Computed values

Na4Ca2TiP4 [Cc] | r2SCAN shifted to the HSE06 gap | refractive index n (λ → ∞) 2.57 | high-frequency relative permittivity 6.59 | n(589 nm) 3.01 | birefringence in the long-wavelength limit 0.059 | Δn(589 nm) 0.107 | E_onset (direct absorption, α = 1/μm) 2.34 eV
CuIn5Te8 (copper indium telluride) [P-42m, #111] | r2SCAN+rVV10 shifted to the HSE06 gap | refractive index n (λ → ∞) 3.08 | high-frequency relative permittivity 9.49 | n(589 nm) 3.78 | birefringence in the long-wavelength limit 0.086 | Δn(589 nm) 0.294 | E_onset (direct absorption, α = 1/μm) 1.15 eV